Calculated properties

(Zn, Si)-codoped Al₀.₆₇Sc₀.₃₃N in the rocksalt structure (2.08% and 2.08% of cation sites, respectively), unstressed, disorder represented by a single Al₃₀Sc₁₆SiZnN₄₈ quasirandom cell by r²SCAN+rVV10 -> V per cation 18.72 Å³
wurtzite AlN doped with 4.17% Nd on the cation sites, zero stress, one Al₄₆Nd₂N₄₈ SQS supercell, coherent switching path through the planar layered-hexagonal structure by r²SCAN+rVV10 (remark: 4f levels left out) -> volume per cation site (TS) 20.22 Å³, (c/a)_TS 1.273, theoretical E_g (at the transition state) 3.56 eV
Li/V co-substituted wurtzite AlN with cation-site fractions of 12.5% Li and 12.5% V, unstressed, one Al₃₆Li₆V₆N₄₈ SQS, +P to −P along the lowest unconstrained path located, 48 f.u. switched by r²SCAN+rVV10 -> volume per cation site (TS) 21.59 Å³, (c/a)_TS 1.594
layered hexagonal (held flat) ZnO with S on 8.33% of the anion sites, Zn₄₈O₄₄S₄ cell at its equilibrium lattice parameters by r²SCAN+rVV10 -> V per cation 23.62 Å³, ratio of lattice constants c/a 1.335